DFT results

Within HSE06, the (1 1 0) facet of AgAlO$_2$ (space group #122) (8.7 Å thick layer) is found to have an ionization energy of 6.8 eV.
Within PBEsol, the (11$\bar{2}$0) facet of KCaBiI$_6$ (space group #149) (15.8 Å thick layer) is found to have an ionization energy of 6.2 eV.
Within r2SCAN, the (1 0 0) facet of MgCd$_2$Hg$_2$S$_5$ (space group #119) (6.2 Å thick layer) is found to have an ionization energy of 5.8 eV.
Within HSE06, the (11$\bar{2}$0) facet of V$_3$AgS$_6$ (space group #148) (5.5 Å thick layer) is found to have an ionization energy of 5.7 eV.
The (0 1 0) facet of Cs$_2$TiF$_4$Cl$_2$ (space group #12) (13.7 Å thick layer) was studied in r2SCAN, where its ionization energy equals 7.5 eV.
Within PBEsol, the (11$\bar{2}$0) facet of InAlO$_3$ (space group #161) (10.3 Å thick layer) is found to have an ionization energy of 6.7 eV.
Within PBEsol, the (0 1 0) facet of Cs$_2$NH$_5$ (space group #8) (10.9 Å thick layer) is found to have an ionization energy of 3.1 eV.
The (1 0 0) facet of GaAl$_4$As$_3$Sb$_2$ (space group #119) (8.3 Å thick layer) was studied in PBEsol, where its ionization energy equals 4.9 eV.